{"formula": "WMoO6", "case": "nanosheet", "xc": "HSE06@PBE", "remark": "doubtful", "E_vac − E_CBM [eV]": 7.03}
{"formula": "As2S3", "case": "nanosheet, +2% in-plane uniaxial strain perpendicular to the shortest lattice vector", "xc": "DFT-PBEsol", "E_vac − E_CBM [eV]": 3.44}
{"formula": "SnBiSbSe4", "case": "sheet", "xc": "DFT-PBE", "remark": "doubtful", "E_vac − E_CBM [eV]": 5.04}
{"formula": "WSeTe", "case": "nanosheet, -2.4% in-plane biaxial strain", "xc": "HSE06@PBE", "E_vac − E_CBM [eV]": 3.12}
{"formula": "HfSeTe", "case": "sheet, +1.2% biaxial strain in its plane", "xc": "DFT-r2SCAN", "E_vac − E_CBM [eV]": 4.92}
{"formula": "AgBiPCl", "case": "sheet, +2% biaxial strain in its plane", "xc": "DFT (LDA)", "remark": "doubtful", "E_vac − E_CBM [eV]": 4.13}
{"formula": "PtSe2", "case": "nanosheet, +2.4% in-plane biaxial strain", "xc": "DFT-HSE06", "E_vac − E_CBM [eV]": 4.42}
{"formula": "TlI", "case": "nanosheet, +2% in-plane biaxial strain", "xc": "DFT-PBE", "E_vac − E_CBM [eV]": 2.66}
{"formula": "GeSb2Se2Te2", "case": "sheet, -1% uniaxial strain in its plane, at right angles to a shortest lattice vector", "xc": "HSE06@PBE", "remark": "doubtful", "E_vac − E_CBM [eV]": 3.80}
{"formula": "Pt2SSe3", "case": "nanosheet, +1.2% in-plane biaxial strain", "xc": "DFT-r2SCAN", "remark": "doubtful", "E_vac − E_CBM [eV]": 4.78}
{"formula": "HgI2", "case": "sheet", "xc": "DFT-PBEsol", "E_vac − E_CBM [eV]": 4.70}
{"formula": "CrI3", "case": "nanosheet, +3% in-plane biaxial strain", "xc": "WC", "E_vac − E_CBM [eV]": 4.45}